DFT results

cubic YPd₃(111) deposited on rhombohedral Ba₃P₂O₈(0001) by r2SCAN+rVV10 (remark: this method failed a lab check: work of separation) → ideal work of separation 0.950 J m-2